Simulation summary

At the AM05 level, InGaF6 (#148) shows a calculated Eg^dir of 4.617 eV.

According to DFT (LDA), Ca2AuO2I (#166) (+1.5% biaxial strain in the (10-10) plane) has a calculated Eg^dir of 2.580 eV.